| Compound | Case | Functional | Result |
|---|---|---|---|
| gas-phase protonolysis MoO2F2 + (CH3)2NNH2 → MoO2(CH3N(CH3)NH)F + HF | - | ωB97X-D3(BJ) | length of the new molybdenum–nitrogen bond in the first reaction product 2.00 Å; Mayer bond index for the Mo-N bond formed in the first product 1.28; partial atomic charge (Hirshfeld) on Mo in product 1 0.93 e; r(H–F) for the bond formed in the second product 0.93 Å; Mayer bond index for the H-F bond formed in the second product 0.97 |
| gas-phase reaction MoO2(acac)2 + cyclo[NHSiH2NHSiH2] → MoO2(cyclo[NSiH2NHSiH2])(acac) + Hacac | second reactant: a molecular model of a silazane ring of two Si; surface modeled: silicon nitride; Hacac: acetylacetone (enol), acac: acetylacetonate | ωB97X-D3(BJ) | length of the new molybdenum–nitrogen bond in the first reaction product 1.92 Å; Mayer bond index for the Mo-N bond formed in the first product 0.95; partial atomic charge (Hirshfeld) on Mo in product 1 0.95 e; r(H–O) for the bond formed in the second product 1.01 Å; Mayer bond index for the H-O bond formed in the second product 0.86 |
| Mo(NH2)Cl3 + NH3 → Mo(NH2)2Cl2 + HCl (gas-phase protonolysis) | - | ωB97X-D3(BJ) | length of the new molybdenum–nitrogen bond in the first reaction product 1.91 Å; Mayer bond index for the Mo-N bond formed in the first product 1.16; partial atomic charge (Hirshfeld) on Mo in product 1 0.69 e; r(H–Cl) for the bond formed in the second product 1.28 Å; Mayer bond index for the H-Cl bond formed in the second product 0.99 |